Calculated properties

* CuTa2S4 [Pnma]: r²SCAN+D4 enthalpy of formation -1.11 eV per atom
* GdBiTe3 [R3m]: r²SCAN+rVV10 enthalpy of formation -0.93 eV per atom